First-principles data

- 4H-CSi, point defect Mn_Si, 4H polytype, charge +1, spin 1, on the hexagonal site of Si, about C3v symmetry, nucleus: Si with 4 C at 1.88 to 1.90 Å, 3.1 Å from the atom with the most spin, mean of 9 alike: r2SCAN on HSE06 geometries (remark: may be spin-contaminated) site spin magnetisation (Voronoi-cell integration) 0.011 electrons
- Si, point defect C_i, charge +1, spin 1/2, about C2v symmetry, nucleus: Si with 1 C at 1.77 Å and 2 Si at 2.29 Å, 1.77 Å from the atom with the most spin: r2SCAN on HSE06 geometries site spin magnetisation (Voronoi-cell integration) 0.006 electrons
- monoclinic HfO2, point defect Hf_i, charge +3, spin 1/2, about C1 symmetry, nucleus: Hf with 7 O at 2.00 to 2.24 Å, 2.92 Å from the atom with the most spin: r2SCAN on HSE06 geometries site spin magnetisation (Voronoi-cell integration) 0.032 electrons
- beta-N4Si3, P_Si–O_i pair, charge 0, spin 1/2, about Cs symmetry, nucleus: P with 1 O at 1.49 Å and 3 N at 1.66 to 1.69 Å, part of the defect, 3.0 Å from the atom with the most spin: DFT-HSE06 site spin magnetisation (Voronoi-cell integration) -0.001 electrons